First-principles data

We ran HSE06//r2SCAN+rVV10 on the removal of one surface atom as GeCl(g) on mixed H/Cl-terminated Ge(100)-(2×1), made from the one-H-per-dimer-atom surface by replacing 0.8 H per nm² with Cl (A = 1.28 nm² per surface cell) (remark: not checked against measurements; an upper bound) and found that its E_removal (easiest site found, any ligands from the surface) is 4.89 eV. When the removal of one surface atom as CCl4(g) on initially clean, unterminated 4H-SiC(11-20) after adsorbing 7.5 nm⁻² of Cl (A = 1.07 nm² per surface cell) is calculated with HSE06//r2SCAN+rVV10 (remark: not checked against measurements; an upper bound), the E_removal (easiest site found, any ligands from the surface) is 7.87 eV. We ran RPBE//r2SCAN+rVV10 on the removal of one surface atom as GeF4(g) on initially bare rutile GeO2(110), after adsorbing 8.4 HF per nm² (1.07 nm² cell) (remark: not checked against measurements; an upper bound; sensitive to the slab's thickness) and found that its E_removal (easiest site found, any ligands from the surface) is 0.67 eV. We ran rev-vdW-DF2//r2SCAN+rVV10 on the removal of one surface atom as NF3(g) on initially bare NbN(100) with 2.6 N per nm² removed and 3 F put in place of each (A = 0.78 nm² per surface cell) (remark: not checked against measurements; an upper bound) and found that its E_removal (easiest site found, any ligands from the surface) is 12.62 eV. We ran r2SCAN+rVV10 on the removal of one surface atom as H2O(g) on initially clean monoclinic WO3(001) with 1.8 HBr per nm² adsorbed (A = 1.08 nm² per surface cell) (remark: not checked against measurements; an upper bound) and found that its E_removal (easiest site found, any ligands from the surface) is 1.42 eV. When the removal of one surface atom as Mo(g) on bare Mo(100) following bromine adsorption, 10.1 × 10¹⁴ cm⁻² Br added (A = 0.79 nm² per surface cell) is calculated with RPBE//r2SCAN+rVV10 (remark: not checked against measurements; an upper bound; r2SCAN+rVV10's magnetism here may be an artefact), the E_removal (easiest site found, any ligands from the surface) is 5.63 eV. When the removal of one surface atom as SiF2(g) on Si(100)-(2×1), with one Br on each dimer atom, after replacing 1.7 Br per nm² by F (1.18 nm² cell) is calculated with rev-vdW-DF2//r2SCAN+rVV10 (remark: not checked against measurements; an upper bound), the E_removal (easiest site found, any ligands from the surface) is 4.11 eV. We ran RPBE//r2SCAN+rVV10 on the removal of one surface atom as InF3(g) on initially clean bixbyite In2O3(111) with 3.4 O atoms per nm² each replaced by 2 F (A = 1.78 nm² per surface cell) (remark: not checked against measurements; an upper bound) and found that its E_removal (easiest site found, any ligands from the surface) is 3.10 eV. When the removal of one surface atom as AlBr3(g) on AlN(10-10), with one NH2 on each top Al and one H on each top N, after replacing 4.3 NH2 per nm² by Br (0.93 nm² cell) is calculated with r2SCAN+rVV10 (remark: not checked against measurements; an upper bound), the E_removal (easiest site found, any ligands from the surface) is 10.30 eV. We ran r2SCAN+rVV10 on the removal of one surface atom as AlBr3(g) on hydroxylated α-Al2O3(0001) with 15.3 × 10¹⁴ bridging OH cm⁻², after replacing 10.2 × 10¹⁴ OH cm⁻² by Br (A = 1.37 nm² per surface cell) (remark: not checked against measurements; a rebuilt layer, which a real surface needn't reach; an upper bound) and found that its E_removal (easiest site found, any ligands from the surface) is 1.23 eV. When the removal of one surface atom as MgF2(g) on hydroxylated MgO(111) surface (13.1 bridging OH per nm²) after substitution of 9.8 OH per nm² with F (A = 0.92 nm² per surface cell) is calculated with HSE06//r2SCAN+rVV10 (remark: not checked against measurements; an upper bound), the E_removal (easiest site found, any ligands from the surface) is 6.17 eV. When the removal of one surface atom as GaBr3(g) on (0001)-oriented GaN with OH (θ = 0.75) and H2O (θ = 0.25) on separate top Ga atoms, after Br-for-OH substitution at an areal density of 8.6 × 10¹⁴ cm⁻² (A = 1.05 nm² per surface cell) is calculated with rev-vdW-DF2//r2SCAN+rVV10 (remark: not checked against measurements; a rebuilt layer, which a real surface needn't reach; an upper bound; the polar slab has an unscreened field; the starting surface has a lower form), the E_removal (easiest site found, any ligands from the surface) is 2.77 eV. We ran RPBE//r2SCAN+rVV10 on the removal of one surface atom as Ag(g) on initially bare Ag(111), after adsorbing 4.6 O per nm² (0.86 nm² cell) (remark: not checked against measurements; a rebuilt layer, which a real surface needn't reach; an upper bound) and found that its E_removal (easiest site found, any ligands from the surface) is 2.21 eV. We ran RPBE//r2SCAN+rVV10 on the removal of one surface atom as NbI5(g) on bare Nb(110) following iodine adsorption, 13.0 × 10¹⁴ cm⁻² I added (A = 0.92 nm² per surface cell) (remark: not checked against measurements; a rebuilt layer, which a real surface needn't reach; an upper bound) and found that its E_removal (easiest site found, any ligands from the surface) is -0.85 eV. When the removal of one surface atom as GaH3(g) on initially clean GaAs(110) after adsorption of 5.9 H atoms per nm² (A = 1.35 nm² per surface cell) is calculated with r2SCAN+rVV10 (remark: not checked against measurements; an upper bound), the E_removal (easiest site found, any ligands from the surface) is 3.98 eV. When the removal of one surface atom as NO(g) on initially clean ZrN(100) after adsorption of 28.6 O atoms per nm² (A = 0.84 nm² per surface cell) is calculated with rev-vdW-DF2//r2SCAN+rVV10 (remark: not checked against measurements; a rebuilt layer, which a real surface needn't reach; an upper bound; its electronic state is in doubt; the slab may be too thin), the E_removal (easiest site found, any ligands from the surface) is 5.73 eV. When the removal of one surface atom as NH3(g) on amorphous Si2N2O with 1.7 NH2, 3.4 OH and 3.4 NH per nm², after adsorbing 6.8 HCl per nm² (A = 1.18 nm² per surface cell) is calculated with HSE06//r2SCAN+rVV10 (remark: not checked against measurements; a rebuilt layer, which a real surface needn't reach; an upper bound; one patch of a glass that a learned potential made; the starting surface has a lower form), the E_removal (easiest site found, any ligands from the surface) is 1.47 eV. When the removal of one surface atom as TiBr4(g) on initially bare rutile TiO2(110), after adsorbing 5.2 HBr per nm² (1.15 nm² cell) is calculated with rev-vdW-DF2//r2SCAN+rVV10 (remark: not checked against measurements; a rebuilt layer, which a real surface needn't reach; an upper bound; sensitive to the slab's thickness), the E_removal (easiest site found, any ligands from the surface) is 2.93 eV. We ran RPBE//r2SCAN+rVV10 on the removal of one surface atom as GeH2(g) on clean Si0.5Ge0.5(100)-p(2×2) with asymmetric dimers after uptake of 8.2 H/nm² (A = 1.23 nm² per surface cell) (remark: not checked against measurements; a rebuilt layer, which a real surface needn't reach; an upper bound; one random arrangement of the alloy) and found that its E_removal (easiest site found, any ligands from the surface) is 2.90 eV. We ran rev-vdW-DF2//r2SCAN+rVV10 on the removal of one surface atom as RhI3(g) on bare Rh(100) following iodine adsorption, 3.5 × 10¹⁴ cm⁻² I added (A = 1.15 nm² per surface cell) (remark: not checked against measurements; an upper bound; r2SCAN+rVV10's magnetism here may be an artefact) and found that its E_removal (easiest site found, any ligands from the surface) is 9.65 eV. We ran r2SCAN+rVV10 on the removal of one surface atom as IrO3(g) on bare Ir(111) following oxygen adsorption, 15.7 × 10¹⁴ cm⁻² O added (A = 0.76 nm² per surface cell) (remark: not checked against measurements; a rebuilt layer, which a real surface needn't reach; an upper bound) and found that its E_removal (easiest site found, any ligands from the surface) is 2.90 eV. We ran HSE06//r2SCAN+rVV10 on the removal of one surface atom as NH3(g) on initially bare β-Si3N4(10-10), after adsorbing 3.0 HBr per nm² (1.32 nm² cell) (remark: not checked against measurements; a rebuilt layer, which a real surface needn't reach; an upper bound) and found that its E_removal (easiest site found, any ligands from the surface) is 9.88 eV. When the removal of one surface atom as SnBr4(g) on initially clean rutile SnO2(110) with 2.3 O atoms per nm² each replaced by 2 Br atoms (A = 1.29 nm² per surface cell) is calculated with rev-vdW-DF2//r2SCAN+rVV10 (remark: not checked against measurements; an upper bound; sensitive to the slab's thickness), the E_removal (easiest site found, any ligands from the surface) is 7.13 eV. When the removal of one surface atom as H2O(g) on initially clean TiO2-terminated tetragonal SrTiO3(001) slab with 7.4 HF per square nanometre adsorbed (A = 1.21 nm² per surface cell) is calculated with r2SCAN+rVV10 (remark: not checked against measurements; a rebuilt layer, which a real surface needn't reach; an upper bound), the E_removal (easiest site found, any ligands from the surface) is 0.87 eV.